PBEsol run on Nb4Pd3 (P6/mmm) finished: elastic modulus C33 = 410.4 GPa, elastic modulus C44 = 77.47 GPa, Poisson's ratio from the Hill-averaged bulk and shear moduli = 0.284, aggregate compressional wave velocity V_P = 5.977 km s⁻¹, polycrystalline transverse sound velocity = 3.280 km s⁻¹, Debye temperature (elastic) = 429.3 K
r2SCAN run on Pd2CoTi2Si4 (P-3m1), cell parameters taken from Ti2CoNi2Si4 finished: elastic modulus C33 = 328.1 GPa, elastic modulus C44 = 20.82 GPa, Poisson's ratio from the Hill-averaged bulk and shear moduli = 0.425, aggregate compressional wave velocity V_P = 6.879 km s⁻¹, polycrystalline transverse sound velocity = 2.482 km s⁻¹, Debye temperature (elastic) = 350.1 K
PBEsol run on Pd8W (I4/mmm), cell parameters taken from WRu8 finished: elastic modulus C33 = 397.6 GPa, elastic modulus C44 = 153.8 GPa, Poisson's ratio from the Hill-averaged bulk and shear moduli = 0.347, aggregate compressional wave velocity V_P = 5.686 km s⁻¹, polycrystalline transverse sound velocity = 2.755 km s⁻¹, Debye temperature (elastic) = 385.9 K
r2SCAN run on InScSe2 (P-3m1), cell parameters taken from ScInTe2 finished: elastic modulus C33 = 43.55 GPa, elastic modulus C44 = 4.94 GPa, Poisson's ratio from the Hill-averaged bulk and shear moduli = 0.241, aggregate compressional wave velocity V_P = 2.820 km s⁻¹, polycrystalline transverse sound velocity = 1.648 km s⁻¹, Debye temperature (elastic) = 172.2 K
BEEF-vdW run on Al5Ti4Rh (P4/mmm) finished: elastic modulus C33 = 161.1 GPa, elastic modulus C44 = 113.4 GPa, Poisson's ratio from the Hill-averaged bulk and shear moduli = 0.256, aggregate compressional wave velocity V_P = 6.966 km s⁻¹, polycrystalline transverse sound velocity = 3.991 km s⁻¹, Debye temperature (elastic) = 526.5 K
PBEsol run on SnCu8 (I4/mmm) finished: elastic modulus C33 = 186.4 GPa, elastic modulus C44 = 71.88 GPa, Poisson's ratio from the Hill-averaged bulk and shear moduli = 0.361, aggregate compressional wave velocity V_P = 4.765 km s⁻¹, polycrystalline transverse sound velocity = 2.225 km s⁻¹, Debye temperature (elastic) = 322.0 K
HSE06 run on PbTaY (P4/nmm) finished: elastic modulus C33 = 182.2 GPa, elastic modulus C44 = 46.97 GPa, Poisson's ratio from the Hill-averaged bulk and shear moduli = 0.312
PBEsol run on FeZnRbCsH6 (P3m1) finished: elastic modulus C33 = 159.5 GPa, elastic modulus C44 = 8.49 GPa, Poisson's ratio from the Hill-averaged bulk and shear moduli = 0.260, aggregate compressional wave velocity V_P = 3.506 km s⁻¹, polycrystalline transverse sound velocity = 1.998 km s⁻¹, Debye temperature (elastic) = 271.9 K
HSE06+D3 run on PbCa2Cl6 (P-31m) finished: elastic modulus C33 = 13.63 GPa, elastic modulus C44 = 3.46 GPa, Poisson's ratio from the Hill-averaged bulk and shear moduli = 0.279
r2SCAN run on AlV2TiC2 (P6_3/mmc) finished: elastic modulus C33 = 361.7 GPa, elastic modulus C44 = 164.4 GPa, Poisson's ratio from the Hill-averaged bulk and shear moduli = 0.202, aggregate compressional wave velocity V_P = 9.006 km s⁻¹, polycrystalline transverse sound velocity = 5.506 km s⁻¹, Debye temperature (elastic) = 806.0 K
PBEsol run on FrK2Ag3Sb2 (R-3m), on the lattice of FrRb2Ag3Sb2 finished: elastic modulus C33 = 27.24 GPa, elastic modulus C44 = 13.33 GPa, Poisson's ratio from the Hill-averaged bulk and shear moduli = 0.248, aggregate compressional wave velocity V_P = 2.315 km s⁻¹, polycrystalline transverse sound velocity = 1.340 km s⁻¹, Debye temperature (elastic) = 137.3 K
r2SCAN run on Ti2Co2Ag (P4/mbm), on the lattice of Hf2Co2Ag finished: elastic modulus C33 = 132.4 GPa, elastic modulus C44 = 42.16 GPa, Poisson's ratio from the Hill-averaged bulk and shear moduli = 0.267, aggregate compressional wave velocity V_P = 4.349 km s⁻¹, polycrystalline transverse sound velocity = 2.451 km s⁻¹, Debye temperature (elastic) = 323.5 K
PBEsol run on AuCu8 (I4/mmm) finished: elastic modulus C33 = 209.1 GPa, elastic modulus C44 = 84.29 GPa, Poisson's ratio from the Hill-averaged bulk and shear moduli = 0.352, aggregate compressional wave velocity V_P = 4.737 km s⁻¹, polycrystalline transverse sound velocity = 2.261 km s⁻¹, Debye temperature (elastic) = 330.8 K
PBEsol run on AgGdOSe (P4/nmm) finished: elastic modulus C33 = 100.9 GPa, elastic modulus C44 = 32.52 GPa, maximum atom-resolved spin moment = 6.844 Bohr magnetons, Poisson's ratio from the Hill-averaged bulk and shear moduli = 0.296, aggregate compressional wave velocity V_P = 4.034 km s⁻¹, polycrystalline transverse sound velocity = 2.172 km s⁻¹
PBEsol run on Al3CuP2Te2 (P-4m2) finished: elastic modulus C33 = 98.04 GPa, elastic modulus C44 = 41.29 GPa, Poisson's ratio from the Hill-averaged bulk and shear moduli = 0.302, aggregate compressional wave velocity V_P = 5.317 km s⁻¹, polycrystalline transverse sound velocity = 2.830 km s⁻¹, Debye temperature (elastic) = 328.8 K
r2SCAN run on Y2MgS3 (P-3m1) finished: elastic modulus C33 = 140.2 GPa, elastic modulus C44 = 62.05 GPa, Poisson's ratio from the Hill-averaged bulk and shear moduli = 0.267, aggregate compressional wave velocity V_P = 6.089 km s⁻¹, polycrystalline transverse sound velocity = 3.433 km s⁻¹, Debye temperature (elastic) = 417.9 K
rVV10 run on Pd2Se3 (R-3m) finished: elastic modulus C33 = 84.84 GPa, elastic modulus C44 = 32.53 GPa, Poisson's ratio from the Hill-averaged bulk and shear moduli = 0.346
SG4 run on AlAgTi (P6_3/mmc) finished: elastic modulus C33 = 177.0 GPa, elastic modulus C44 = 51.77 GPa, Poisson's ratio from the Hill-averaged bulk and shear moduli = 0.286, aggregate compressional wave velocity V_P = 5.693 km s⁻¹, polycrystalline transverse sound velocity = 3.114 km s⁻¹, Debye temperature (elastic) = 408.7 K
LDA run on PbGe3 (P-4m2) finished: elastic modulus C33 = 82.59 GPa, elastic modulus C44 = 37.20 GPa, Poisson's ratio from the Hill-averaged bulk and shear moduli = 0.276, aggregate compressional wave velocity V_P = 3.767 km s⁻¹, polycrystalline transverse sound velocity = 2.097 km s⁻¹, Debye temperature (elastic) = 232.4 K
r2SCAN run on CdAg2GeS4 (I-42m) finished: elastic modulus C33 = 77.74 GPa, elastic modulus C44 = 19.91 GPa, Poisson's ratio from the Hill-averaged bulk and shear moduli = 0.380, aggregate compressional wave velocity V_P = 4.181 km s⁻¹, polycrystalline transverse sound velocity = 1.840 km s⁻¹, Debye temperature (elastic) = 217.5 K
PBEsol run on SnAgSr (P-62m) finished: elastic modulus C33 = 82.43 GPa, elastic modulus C44 = 33.35 GPa, Poisson's ratio from the Hill-averaged bulk and shear moduli = 0.264, aggregate compressional wave velocity V_P = 3.570 km s⁻¹, polycrystalline transverse sound velocity = 2.021 km s⁻¹, Debye temperature (elastic) = 226.3 K
PBEsol run on Sn4CdSe5 (I4/mmm) finished: elastic modulus C33 = 134.9 GPa, elastic modulus C44 = 14.04 GPa, Poisson's ratio from the Hill-averaged bulk and shear moduli = 0.290, aggregate compressional wave velocity V_P = 3.762 km s⁻¹, polycrystalline transverse sound velocity = 2.046 km s⁻¹, Debye temperature (elastic) = 230.6 K
PBEsol run on La3GdO (P4/mmm) finished: elastic modulus C33 = 91.54 GPa, elastic modulus C44 = 38.78 GPa, maximum atom-resolved spin moment = 7.285 Bohr magnetons, Poisson's ratio from the Hill-averaged bulk and shear moduli = 0.253, aggregate compressional wave velocity V_P = 3.640 km s⁻¹, polycrystalline transverse sound velocity = 2.094 km s⁻¹
PBEsol run on TaIr3 (I4/mmm) finished: elastic modulus C33 = 575.2 GPa, elastic modulus C44 = 255.3 GPa, Poisson's ratio from the Hill-averaged bulk and shear moduli = 0.248, aggregate compressional wave velocity V_P = 5.449 km s⁻¹, polycrystalline transverse sound velocity = 3.155 km s⁻¹, Debye temperature (elastic) = 425.7 K